DFT results

| Formula | Space group | Theory | Remark | Result |
|---|---|---|---|---|
| monoclinic BiSbS2Te | P2/m | rVV10 | doubtful | hole effective mass (harmonic mean over directions) 0.459 m0 |
| orthorhombic ordered Ta0.5Nb0.5AsO5 | Amm2 | GGA-PBEsol | - | hole effective mass (harmonic mean over directions) 1.765 m0; shear modulus (VRH average) 30.97 GPa; polycrystalline Young's modulus (Hill) 84.30 GPa; ν_VRH 0.361; polycrystalline longitudinal sound velocity 5.520 km/s |
| rhombohedral CaMgTl2Br6 | R-3 | GGA-PBEsol | - | hole effective mass (harmonic mean over directions) 3.640 m0; shear modulus (VRH average) 7.83 GPa; polycrystalline Young's modulus (Hill) 21.13 GPa; elastic constant C11 39.08 GPa; elastic constant C12 24.29 GPa; elastic constant C13 16.45 GPa |
| monoclinic SrY2Te4 | P2/m | GGA-PBEsol | - | hole effective mass (harmonic mean over directions) 0.300 m0; shear modulus (VRH average) 20.57 GPa; polycrystalline Young's modulus (Hill) 51.04 GPa; ν_VRH 0.241; polycrystalline longitudinal sound velocity 3.403 km/s; shear sound speed (polycrystalline) 1.989 km/s |
| tetragonal AgCuZnSiSe4 | I-4 | LDA | doubtful: the gap is so narrow that the bands may be inverted | hole effective mass (harmonic mean over directions) 0.135 m0 |
| rhombohedral CsAlC2O6 | R-3 | GGA-PBEsol | doubtful | hole effective mass (harmonic mean over directions) 3.929 m0 |
| K2Li2SSe | P4mm | WC | doubtful | hole effective mass (harmonic mean over directions) 1.022 m0 |
| orthorhombic Ca3ZnO4 | Cmmm | r²SCAN | doubtful | hole effective mass (harmonic mean over directions) 1.229 m0 |
| Ca6SeS5 | C2/m | r²SCAN+D3(BJ)-ATM | - | hole effective mass (harmonic mean over directions) 0.504 m0 |
| monoclinic ordered CaCu2Te1.5Se0.5 | Cm | PBEsol+D3(BJ) | - | hole effective mass (harmonic mean over directions) 0.209 m0 |
| rhombohedral ordered CdS0.25Se0.25Te0.5 | R3m | TASK | - | hole effective mass (harmonic mean over directions) 0.342 m0 |
| monoclinic ordered Cs0.5Rb0.5Ga0.5In0.5O2 | P2/m | mTASK | doubtful | hole effective mass (harmonic mean over directions) 1.437 m0 |
| orthorhombic MgY2O4 | Imma | HSE | doubtful | hole effective mass (harmonic mean over directions) 1.717 m0 |
| trigonal SrZnSbH | P3m1 | HLE17 | - | hole effective mass (harmonic mean over directions) 0.199 m0 |
| tetragonal Pb3ZnSe4 | I-42m | r²SCAN+rVV10+SOC | - | hole effective mass (harmonic mean over directions) 0.496 m0 |
| rhombohedral scandium orthoaluminate | R-3 | TM | doubtful | hole effective mass (harmonic mean over directions) 2.026 m0 |
| monoclinic NaTlFe2S4 | C2 | r²SCAN | doubtful: it relaxed to a cell whose proportions differ from the given one's by over 8% | hole effective mass (harmonic mean over directions) 0.722 m0; maximum atom-resolved spin moment 3.321 μB |
| tetragonal sodium bismuth tetrafluoride | I41/amd | HSE | doubtful | hole effective mass (harmonic mean over directions) 3.357 m0 |
| LaAlS2 | Pmn21 | mBJ | doubtful | hole effective mass (harmonic mean over directions) 0.683 m0 |
| cubic lithium hexafluoroniobate | Fm-3m | LDA | doubtful | hole effective mass (harmonic mean over directions) 3.247 m0 |
| Rb2BiSbO4 | C2 | r²SCAN+D3(BJ)-ATM | - | hole effective mass (harmonic mean over directions) 2.238 m0 |
| monoclinic Ca2Sc2O5 | C2/m | LMBJ | doubtful | hole effective mass (harmonic mean over directions) 1.621 m0 |
| monoclinic CdHgZn4Se2Te4 | C2 | r²SCAN | - | hole effective mass (harmonic mean over directions) 0.196 m0; highest zone-center phonon frequency of the computed cell 195.6 1/cm; ΔE_mix vs. Imm2 HgZn2SeTe2 and Imm2 CdZn2SeTe2 0.044 meV/atom |
| monoclinic HgMgZnS2Se | Pm | GGA-PBEsol | - | hole effective mass (harmonic mean over directions) 0.201 m0; highest zone-center phonon frequency of the computed cell 337.3 1/cm; ΔE_mix vs. R3m HgZn2S2Se and R3m HgMg2S2Se 5.524 meV/atom |
| LiHfIrSi | F-43m | HLE17 | doubtful | hole effective mass (harmonic mean over directions) 0.787 m0 |
| trigonal Na2PbSe2 | P-3m1 | TASK | - | hole effective mass (harmonic mean over directions) 1.089 m0 |
| tetragonal CsAgC2 | P4/mmm | optB88-vdW | doubtful | hole effective mass (harmonic mean over directions) 0.942 m0 |
| PbSi4C5 | I-4 | mBJ | - | hole effective mass (harmonic mean over directions) 1.253 m0 |
| triclinic Li2CdSiSeS2Te | P1 | GGA-PBEsol | - | hole effective mass (harmonic mean over directions) 0.937 m0; shear modulus (VRH average) 15.76 GPa; polycrystalline Young's modulus (Hill) 41.67 GPa; highest zone-center phonon frequency of the computed cell 506.7 1/cm; ΔE_mix vs. Cm Li2CdSiSe3Te and Cm Li2CdSiS3Te -3.226 meV/atom; ν_VRH 0.322 |
| trigonal ordered LiBa0.5Sr0.5Sb | P-3m1 | WC | - | hole effective mass (harmonic mean over directions) 0.183 m0 |
| monoclinic Mg2ZnC3N6 | C2/m | GGA-PBEsol | - | hole effective mass (harmonic mean over directions) 0.974 m0; shear modulus (VRH average) 27.54 GPa; polycrystalline Young's modulus (Hill) 76.17 GPa; highest zone-center phonon frequency of the computed cell 2096 1/cm; ΔE_mix vs. R-3m MgCN2 and R-3m ZnCN2 1.317 meV/atom; ν_VRH 0.383 |
| trigonal TiSi4C5 | P3m1 | r²SCAN | doubtful | hole effective mass (harmonic mean over directions) 0.928 m0 |